Formula & System & Theory & Remark & Defect-induced initial-state O 1s binding-energy shift averaged over 2 atoms 3.6 Å from the defect center [eV] & Defect-induced initial-state O 1s binding-energy shift averaged over 2 atoms 3.7 Å from the defect center [eV] & Change in initial-state Si 2p binding energy caused by the defect at one atom 3.8 Å from its centre [eV] & Defect-induced initial-state O 1s binding-energy shift averaged over 2 atoms 3.9 Å from the defect center [eV] \\
\hline
nitrided Si(110)/SiO2 stack & Si dangling bond (backed by three O) (charge 0; spin moment 1 μB; 6.1 Å into the amorphous SiO2 from the interface; nearest its centre are Si at 0.0 Å, O at 1.6 Å and O at 1.6 Å) in a stack & PBEsol on HSE06 geometries & atoms' shifts narrowly missed their lab check; one small model of the interface & 0.01 & 0.01 & 0.01 & 0.01 \\